Calculated properties

Formula  Symmetry  System  Method  Remark  Result
gaseous SbH2Et  -  name: ethyldihydridoantimony  CCSD(T)//ωB97X-D3(BJ)  not checked against measurements  IP_vert 8.99 eV; adiabatic IP 8.52 eV
aqueous [Ni(C2H7O7P2)(H2O)5]⁺  -  octahedral, triplet, ligand bound by 1 phosphoryl O, protonated at alcohol O and phosphoryl O ×3; ligand, in any protonation state: 1-hydroxyethane-1,1-diphosphonate  ωB97M-V/SMD//B3LYP-D4 with no outer waters  -  IAO-derived charge on the nickel atom 1.40 e; intrinsic atomic orbital charge on the 1-hydroxyethane-1,1-diphosphonate ligand -0.79 e; ⟨q_IAO⟩ of the H₂O ligands 0.08 e; intrinsic atomic orbital (IAO) charge of the most positive hydrogen 0.445 e; spin population ρ_s(Ni) 1.78
surface reaction CpH(ads) → Cp(ads) + H(ads) on TiN(100) with N/Ti termination  -  -  r²SCAN+rVV10//rev-vdW-DF2  not checked against measurements  reaction energy with each species adsorbed separately -0.53 eV
Si–Ge bond-breaking step for Si(OSiH₃)₂(GeH₃)-GeH₃ + HF₂⁻ in aqueous solution (cluster model of the SiGe underlying the native oxide)  -  3 further explicit waters, etchant at 1 mol/L, associative path  ωB97M-V/SMD//B3LYP-D4  this method missed its lab check; ωB97M-V's barriers for Ge and SiGe are far above those from measured etch rates  largest free energy barrier at 25 °C measured from the reactants or any preceding minimum 49.0 kJ/mol; log10 of the pseudo-first-order Eyring rate constant per bond in s⁻¹ at 25 °C and 1 mol/L etchant 4.2; Eyring log(k_2/M⁻¹ s⁻¹) per bond at 25 °C and infinite dilution 4.2
bare Mo(110)  -  reaction Mo(MeCp)(CO)2(NO) → Mo(MeCp)(CO)2* + NO* (Mo(MeCp)(CO)2(NO) = dicarbonyl(methylcyclopentadienyl)(nitrosyl)molybdenum), 1.12 nm² cell, gas at 10 Pa  transition-state theory on optB88-vdW//r²SCAN+rVV10  r2SCAN+rVV10 missed its lab check on sticking probabilities; the adsorbed molecule has a nearly broken bond; the product can fall back, so it assumes a further step that takes 1 s; with estimated vibrations  log10 of the net rate per site in s⁻¹ at 150 °C, ignoring competing reactions -15.6; log10 of the net rate per site in s⁻¹ at 250 °C, ignoring competing reactions -12.6; log10 of the net rate per site in s⁻¹ at 350 °C, ignoring competing reactions -10.6; log10 of the net rate per site in s⁻¹ at 450 °C, ignoring competing reactions -9.2
amorphous SiO₂ with 4.1 Si-CH₃ groups/nm²  -  surface O atom (bonded to 2 Si; 3.8 Å below the adsorbate-free surface's top heavy atom) beside reacted XeF2 (split into Xe (with no bond to the surface), CH3F (with CH3 from the slab, with no bond to the surface) and F (on Si)), coverage 0.69 per nm²  HSE06 ΔSCF on r²SCAN+rVV10 geometries  its lab check passed, but had no case like this; one small patch, and a learned potential made the glass; other products may be lower  O 1s XPS binding energy referred to the vacuum level of the surface before adsorption and calibrated to a single measured peak 537.23 eV; O 1s binding energy shift relative to the substrate peak -0.05 eV
clean Si(100)-p(2×2) with buckled dimers  -  C atom (bonded to H and 2 C; one of 4 alike) of intact adsorbed MgCp2, coverage 0.85 per nm²  r²SCAN on r²SCAN+rVV10 geometries  partly dissociated, with a bond stretched by over 18%  Bader charge on C in the ground state -0.07 e
L12 VRh₃  -  r2SCAN structure  PBEsol + Boltzmann transport with a constant relaxation time  the same calculation in r2SCAN missed its lab check on Hall coefficients for a constant mean free path  low-field ordinary Hall constant at 295 K (positive if hole-like) 2.98 ×10⁻¹⁰ m³/C
c-In₂O₃  -  oxygen–oxygen defect pair (Oᵢ–Oᵢ), charge +1, spin 1/2, about C1 symmetry, nucleus: In with 5 O at 2.06 to 2.20 Å, 3.02 Å from the atom with the most spin  HSE06  the isotropic part lacks core polarization  isotropic part of the ¹¹⁵In hyperfine interaction -30.8 MHz; axial hyperfine parameter b for indium-115 (with A∥ = a + 2b) 2.61 MHz
zinc-blende GeSi  F-43m  Sb on Si's site, ordered model, charge +1, no free-carrier scattering, 1e20 defects/cm³  PBEsol (partly with r²SCAN force constants) + T-matrix and Boltzmann transport  the same calculation in r2SCAN missed its lab check on dopants that give free carriers; the real, disordered material conducts heat much less well  κ_lat at 300 K with the defects modeled as pure mass disorder 53.3 W/(m K); lattice thermal conductivity κ_L at 300 K including only the force-constant perturbation of the defect 88.8 W/(m K)
aqueous Ge-Si scission with F⁻ as the etching species (GeH₂(OH)-SiH₃ cluster for SiGe)  -  3 further explicit waters, etchant at 1 mol/L, associative path  ωB97M-V/C-PCM//B3LYP-D4  this method missed its lab check; the change with temperature is unreliable; ωB97M-V's barriers for Ge and SiGe are far above those from measured etch rates  log10 of the pseudo-first-order Eyring rate constant per bond in s⁻¹ at 80 °C and 1 mol/L etchant -7.3
amorphous Ga-Zn oxide (Ga:Zn = 5:1)  -  O atom (neighbours Ga at 1.89 Å (which has 4 O), Ga at 1.89 Å (3 O), Ga at 1.90 Å (4 O); 3.35 Å from the defect) at an O vacancy holding one H (charge 0; as H on metal; the missing O was bonded to 3 Ga; nearest metals Ga at 1.7 Å, Ga at 1.9 Å, Ga at 2.1 Å, Ga at 3.4 Å and Ga at 3.5 Å)  r²SCAN  not checked against measurements; a learned potential made the glass; it may ionize in a larger cell; this form is never the stable one in HSE06  ¹⁷O Fermi contact term -63.9 MHz; smallest-magnitude ¹⁷O A-tensor principal component -58.7 MHz; principal ¹⁷O hyperfine coupling constant of intermediate magnitude -58.8 MHz; oxygen-17 principal hyperfine parameter A of largest magnitude -74.2 MHz
reaction Ru(C2H5)Cp(CO)2* → Ru(CH3CH)Cp(CO)2* + H* on Ru(10-11)  -  -  rev-vdW-DF2  -  C-H bond length in the transition state (breaking bond) 1.52 Å; imaginary frequency of the transition state (magnitude, rigid slab) 728 1/cm; Q_ads^TS (Bader, net) -1.06 e; zero-point vibrational energy correction to the forward reaction barrier -0.14 eV
single Cu adatom on monolayer h-BN  -  -  HSE06+D3(BJ)//r²SCAN+rVV10  the same calculation in r2SCAN+rVV10 missed its lab check on metal adatoms  energy of adsorption from the free atom (negative for stable adsorption) -0.244 eV
the gas-phase dissociative electron attachment e⁻ + Zn(GeH3)Cl → ZnCl⁻ + GeH3  -  -  B2GP-PLYP-D3(BJ)//ωB97X-D3(BJ)  not checked against measurements  E_th (thermochemical, 0 K) 0.88 eV
parallel bilayer of H-MoTe2 midway between AbA BcB and AbA CaC stacking  -  under a vertical pressure of 0.5 GPa, sites lettered from the bottom, anions in capitals  LDA  not checked against measurements  stacking energy (enthalpy) relative to AbA BcB 32.23 meV per unit cell; interlayer gap Δz between the interfacial atomic planes 3.435 Å